Simulation summary

Al2Te3Se2 (Cm) was studied in r2SCAN+D4, where its maximum zone-centre phonon frequency ω<sub>max</sub> of the modelled cell equals 377.9 cm^-1 and its Al<sub>2</sub>Se<sub>5</sub>–Al<sub>2</sub>Te<sub>5</sub> mixing energy (I4/m endmembers as reference) equals 75.43 meV atom⁻¹.

HgMgTe<sub>2</sub> (P-4m2) was studied in DFT-LDA, where its maximum zone-centre phonon frequency ω<sub>max</sub> of the modelled cell equals 260.6 cm^-1 and its HgTe–MgTe mixing energy (F-43m endmembers as reference) equals 13.70 meV atom⁻¹.

Mg<sub>3</sub>S<sub>2</sub>Se (Cmcm) was studied in r2SCAN meta-GGA, where its maximum zone-centre phonon frequency ω<sub>max</sub> of the modelled cell equals 402.7 cm^-1 and its MgSe–MgS mixing energy (P63/mmc endmembers as reference) equals 10.13 meV atom⁻¹.

CoMn<sub>4</sub>Ni<sub>3</sub> (Im-3m) was studied in MEAM (force field), where its maximum zone-centre phonon frequency ω<sub>max</sub> of the modelled cell equals 306.2 cm^-1 and its NiMn–CoMn mixing energy (Pm-3m endmembers as reference) equals 7.316 meV atom⁻¹.

Cl<sub>4</sub>Cs<sub>2</sub>I<sub>2</sub>Th (C2/m) was studied in SevenNet-0+D3(BJ) (machine-learned potential), where its maximum zone-centre phonon frequency ω<sub>max</sub> of the modelled cell equals 283.5 cm^-1.

Within HSE06 hybrid DFT, Ca<sub>3</sub>O<sub>8</sub>Sr (P2) is found to have a maximum zone-centre phonon frequency ω<sub>max</sub> of the modelled cell of 956.5 cm^-1 and a SrO<sub>2</sub>–CaO<sub>2</sub> mixing energy (C2/c endmembers as reference) of 11.74 meV atom⁻¹.

AlO<sub>4</sub>Sb (Cmmm) was studied in r2SCAN meta-GGA, where its maximum zone-centre phonon frequency ω<sub>max</sub> of the modelled cell equals 814.7 cm^-1.

Within r2SCAN meta-GGA, Pb<sub>3</sub>STe<sub>2</sub> (P-3m1) is found to have a maximum zone-centre phonon frequency ω<sub>max</sub> of the modelled cell of 178.1 cm^-1.